Computed values

Q: What does DFT (r2SCAN) give for KLaP2S6 (P21/c)?
A: The mean Bader effective charge Q_B of K is 0.85 e, the mean Bader effective charge Q_B of La is 1.99 e, the mean Bader effective charge Q_B of P is 1.39 e and the mean Bader effective charge Q_B of S is -0.94 e.

Task: estimate the r2SCAN+rVV10 result for C₁₂H₂₄Br₂N₆S₃Zn (R3).
Answer: mean Bader effective charge Q_B of N -1.30 e, mean Bader effective charge Q_B of H 0.22 e, mean Bader effective charge Q_B of Zn 0.97 e, mean Bader effective charge Q_B of C 0.31 e, mean Bader effective charge Q_B of S -0.23 e and mean Bader effective charge Q_B of Br -0.70 e

Task: estimate the DFT (r2SCAN) result for the scandium vanadium ruthenium boride Sc₃V₃Ru₁₀B₄ (Amm2).
Answer: mean Bader effective charge Q_B of Sc 1.58 e, mean Bader effective charge Q_B of V 1.14 e, mean Bader effective charge Q_B of Ru -0.69 e and mean Bader effective charge Q_B of B -0.31 e

Task: estimate the DFT (r2SCAN) result for Sc₂(HPO₃)₃ (P6₃/m).
Answer: mean Bader effective charge Q_B of Sc 2.21 e, mean Bader effective charge Q_B of H -0.59 e, mean Bader effective charge Q_B of P 3.70 e and mean Bader effective charge Q_B of O -1.53 e